First-principles data

compound  symmetry  case  functional  remark  result
Na2Sb4O7  No. 15  substitutional vanadium impurity at the Sb site, 8f lattice site located at 0.21, 0.43, 0.28  DD-RSH-CAM  -  trap level E_t − E_v (2+/1+) 1.65 eV
PtPd6Hf  No. 123  -  r2SCAN meta-GGA  -  EFG tensor eigenvalue V_zz for Hf -7.58 ×10²¹ V/m²; abs(C_Q) for Hf 617 MHz; highest pure quadrupole resonance frequency of hafnium 132 MHz; EFG tensor eigenvalue V_zz for Pt -2.80 ×10²¹ V/m²; (V_xx − V_yy)/V_zz at the Pt site 0.00
AlGaN2  No. 156  -  r2SCAN meta-GGA  signs depend on the cell's orientation  second-order non-linear optical coefficient d31 -0.70 pm/V; second-order non-linear optical coefficient d33 -0.18 pm/V
RhFeBa2O6  No. 225  -  HSE06 hybrid DFT  -  calculated band-gap energy 0.26 eV
CrTiSi  No. 62  -  r2SCAN meta-GGA  The state that began with all its spins parallel has lost its moments, and lies 31 meV per spin above this order in r2SCAN, which is far less than parallel spins do in the model. So its spins don't follow the model, and none of these values can be relied on  lowest magnon velocity 160 km s⁻¹
Sn2IrLa  No. 63  -  r2SCAN meta-GGA  -  abs(C_Q) for Ir 190 MHz; highest pure quadrupole resonance frequency of iridium 102 MHz
Ag2SeO4  No. 70  -  GW (G0W0 from r2SCAN)  -  calculated minimum direct band gap 3.17 eV; calculated energy gap including spin-orbit interaction 2.94 eV; calculated min. direct gap (incl. SOC) 3.14 eV
Pt6NiCo5  No. 71  -  r2SCAN with spin–orbit coupling  -  m_orb(Ni) for M ∥ a 0.039 Bohr magnetons
wurtzite-stannite CdCu2GeS4  No. 31  Ge vacancy defect (VGe)  HSE06 hybrid DFT  -  trap depth E_c − E_t (2−/3−) 0.02 eV
2H-WS2  No. 194  holes in the valence band  HSE06 with spin–orbit coupling  -  maximum PF/τ at 900 K with a Seebeck coefficient of at least 100 μV/K in magnitude 28 ×10¹⁰ W/(m K² s)
MnCaCsCl5  No. 15  -  r2SCAN with spin–orbit coupling  -  Mn orbital moment for magnetization along [1 0 0.28] 0.005 Bohr magnetons; Mn orbital moment for magnetization along the b axis 0.004 Bohr magnetons
IrP3O9  No. 9  Mössbauer signal from 193Ir nuclei  r2SCAN meta-GGA  -  ΔE_Q(Ir) 0.36 mm/s; EFG tensor eigenvalue V_zz for Ir 2.31 ×10²¹ V/m²; (V_xx − V_yy)/V_zz at the Ir site 0.34